Computed values

According to RPBE//rev-vdW-DF2, CH2CH(CH2)OH on Ir(111) (remark: the same calculation in rev-vdW-DF2 missed its lab check) has a formation energy (against CH4(g), H2O(g) and H2(g)) of 3.47 eV.

At the optB88-vdW//rev-vdW-DF2 level, adsorbed CH3NCCH on Al/Co-terminated CoAl(110) (remark: the same calculation in rev-vdW-DF2 missed its lab check) shows a formation energy (against CH4(g), NH3(g) and H2(g)) of 3.30 eV.